crystal, space group, system, functional, remark, result
barium palladium copper silicide BaPdCuSi, "R3m, rhombohedral", -, GGA-PBEsol, -, density of states within about 0.2 eV of the Fermi level 0.430 states/eV per atom; mean Fermi velocity 6.123 10⁵ m/s; shear modulus (Hill average) 25.15 GPa; Young's modulus (Hill average) 67.07 GPa; elastic constant C11 134.7 GPa; elastic constant C12 58.60 GPa
LaZnSi, Imma, -, vdW-DF2, -, density of states within about 0.2 eV of the Fermi level 0.561 states/eV per atom
CaRu2GeAs, "I4mm, tetragonal", -, HISS, -, density of states within about 0.2 eV of the Fermi level 0.344 states/eV per atom
Nb3W2 intermetallic, "R-3m, rhombohedral", -, r2SCAN+SOC, -, density of states within about 0.2 eV of the Fermi level 0.806 states/eV per atom
rutile-type iridium oxide, -, -1% [100] uniaxial strain, OFR2, -, "density of states within about 0.2 eV of the Fermi level 0.498 states/eV per atom; energy relative to the unstrained cell 0.308 meV/atom; uniaxial stress, positive in tension -0.838 GPa"
HfSi4C3Ge2, "Cm, monoclinic", -, DFT-LDA, -, density of states within about 0.2 eV of the Fermi level 0.199 states/eV per atom
Hf4AsGeN2, "P-6m2, hexagonal", -, WC, -, density of states within about 0.2 eV of the Fermi level 0.284 states/eV per atom
Mo5Sn intermetallic, "Cmmm, orthorhombic", same cell size and shape as Ta5Sn, r²SCAN, -, "density of states within about 0.2 eV of the Fermi level 1.019 states/eV per atom; Drude plasma energy (mean over directions) 3.846 eV; resistivity times mean free path, ρλ (mean over directions) 10.98 10⁻¹⁶ Ω m²"
Cu3Au-type PtNi3, -, -2% isotropic strain within the (110) plane, MGGAC, -, density of states within about 0.2 eV of the Fermi level 1.091 states/eV per atom; mean Fermi velocity 2.914 10⁵ m/s; spin polarisation near the Fermi level -73.67 %; largest spin moment on one atom 0.864 μB
mercury lead selenide HgPbSe, "P3m1, trigonal", same cell size and shape as HgSnSe, PBEsol+D3(BJ), -, density of states within about 0.2 eV of the Fermi level 0.217 states/eV per atom; mean Fermi velocity 7.624 10⁵ m/s
zirconium titanium silicide ZrTiSi2, "Pmc21, orthorhombic", -, r2SCAN+rVV10, -, density of states within about 0.2 eV of the Fermi level 0.276 states/eV per atom; energy relative to the Pmn21 structure 22.88 meV/atom
CrMnAl intermetallic, "I4mm, tetragonal", -, DFT-LDA, -, density of states within about 0.2 eV of the Fermi level 0.486 states/eV per atom; mean Fermi velocity 3.388 10⁵ m/s
CaZr2Pt2 intermetallic, "I4/mmm, tetragonal", -, GGA-PBEsol, -, density of states within about 0.2 eV of the Fermi level 0.513 states/eV per atom; shear modulus (Hill average) 36.76 GPa; Young's modulus (Hill average) 99.77 GPa; elastic constant C11 182.8 GPa; elastic constant C12 77.04 GPa; elastic constant C13 95.18 GPa
BaOsAsO6, "P312, trigonal", -, LDA (VWN), not the ground state, density of states within about 0.2 eV of the Fermi level 0.655 states/eV per atom; spin polarisation near the Fermi level 46.96 %; largest spin moment on one atom 0.872 μB
ZnSiAs2 (zinc silicon arsenide), "R3m, rhombohedral", under 6 GPa pressure, MGGAC, -, density of states within about 0.2 eV of the Fermi level 0.046 states/eV per atom
Nb4B2SnO, "P-6m2, hexagonal", -, HSE, -, density of states within about 0.2 eV of the Fermi level 0.360 states/eV per atom
V2Co intermetallic, "I4/mcm, tetragonal", same cell size and shape as Ta2Co, BLYP, -, density of states within about 0.2 eV of the Fermi level 1.728 states/eV per atom
Ni2CuAl5, Pm, -, r²SCAN, -, density of states within about 0.2 eV of the Fermi level 0.352 states/eV per atom
Ta3TiMo2, P4/mmm, -, SCAN, -, density of states within about 0.2 eV of the Fermi level 1.069 states/eV per atom
Ir2InGa intermetallic, "P4/mmm, tetragonal", -, HSE, -, density of states within about 0.2 eV of the Fermi level 0.257 states/eV per atom; mean Fermi velocity 9.031 10⁵ m/s
Rh2Cu3 intermetallic, "R-3m, rhombohedral", same cell size and shape as Au2Cu3, GGA-PBEsol, -, density of states within about 0.2 eV of the Fermi level 1.178 states/eV per atom; spin polarisation near the Fermi level -50.22 %; largest spin moment on one atom 0.805 μB; Drude plasma energy (mean over directions) 4.258 eV; Drude plasma energy (in the basal plane) 4.107 eV; Drude plasma energy (along c) 4.546 eV
nickel tin germanide NiSnGe, "F-43m, cubic", -, HSE, -, density of states within about 0.2 eV of the Fermi level 0.297 states/eV per atom; mean Fermi velocity 10.17 10⁵ m/s
TiNbCN, "P-3m1, trigonal", same cell size and shape as TiMoCN, GGA-PBEsol, -, density of states within about 0.2 eV of the Fermi level 0.423 states/eV per atom
AgAl4, R-3m, -, r²SCAN, -, "density of states within about 0.2 eV of the Fermi level 0.291 states/eV per atom; Drude plasma energy (mean over directions) 8.726 eV; Drude plasma energy (in the basal plane) 8.837 eV; Drude plasma energy (along c) 8.500 eV; resistivity times mean free path, ρλ (mean over directions) 8.423 10⁻¹⁶ Ω m²; resistivity times mean free path, ρλ (in the basal plane) 8.295 10⁻¹⁶ Ω m²"
LaRu2GeP, "I4mm, tetragonal", -, MS-PBEl, -, density of states within about 0.2 eV of the Fermi level 0.426 states/eV per atom
RhNiMg2 intermetallic, "P4/mmm, tetragonal", -, HSE, -, density of states within about 0.2 eV of the Fermi level 0.276 states/eV per atom; mean Fermi velocity 7.020 10⁵ m/s; shear modulus (Hill average) 62.86 GPa; Young's modulus (Hill average) 158.9 GPa; elastic constant C11 199.7 GPa; elastic constant C12 50.40 GPa
SrGaB2O6, "R-3, rhombohedral", +1% isotropic strain within the (0001) plane, GGA-PBEsol, -, "density of states within about 0.2 eV of the Fermi level 0.735 states/eV per atom; energy relative to the unstrained cell 1.479 meV/atom; mean in-plane stress, positive in tension 1.943 GPa"
RhPd2Sn intermetallic, "P4/mmm, tetragonal", -, optB88-vdW, -, density of states within about 0.2 eV of the Fermi level 1.027 states/eV per atom; mean Fermi velocity 2.763 10⁵ m/s
ZrMoNiSi3, Amm2, -, HSE, -, density of states within about 0.2 eV of the Fermi level 0.285 states/eV per atom; shear modulus (Hill average) 80.10 GPa; Young's modulus (Hill average) 206.3 GPa; Poisson's ratio (Hill average) 0.288; longitudinal speed of sound in a polycrystal 6.598 km/s; transverse speed of sound in a polycrystal 3.603 km/s
Nb7Au intermetallic, "P4/mmm, tetragonal", under 8 GPa pressure, HSE, -, density of states within about 0.2 eV of the Fermi level 0.608 states/eV per atom
La2InGe, Fm-3m, -, rMS-RPBEl, -, density of states within about 0.2 eV of the Fermi level 0.796 states/eV per atom; mean Fermi velocity 4.287 10⁵ m/s
AgCdSeF, "P4/nmm, tetragonal", same cell size and shape as AgPbSeF, DFT-LDA, -, density of states within about 0.2 eV of the Fermi level 0.175 states/eV per atom